DFT results

compound; space group; method; reduction in Eg,dir − Eg (HSE06) for a 1% increase in volume [meV]
CoRhS3; R-3; derived from HSE06 under pressure (with r2SCAN's cells and pressures); 3
Cu3AsO4; I-42m; derived from HSE06 under pressure (with r2SCAN's cells and pressures); -1